Calculated properties

[r2SCAN meta-GGA] spinel cadmium thioindate: volumetric mass density = 4.80 g/cm3, signed distance to the hull of all other phases (positive above) = -35 meV/atom, atomization energy per atom = 3.34 eV/atom; vs experiment: density 4.85 g/cm³ (cadmoindite, given as specific gravity)
[r2SCAN meta-GGA] SrAlGeH (P3m1): volumetric mass density = 4.02 g/cm3, signed distance to the hull of all other phases (positive above) = -60 meV/atom, atomization energy per atom = 3.51 eV/atom